Calculated properties

diamond cubic Si (Fd-3m), Ge on Si's site next to a vacancy of Si, charge -1, spin 3/2, about C3v symmetry, nucleus: Si with 4 Si at 2.36 to 2.37 Å, 3.94 Å from the atom with the most spin, mean of 6 alike by r2SCAN on HSE06 geometries (remark: the ground state is unsure) → net unpaired spin inside the atomic Voronoi polyhedron 0.034 electrons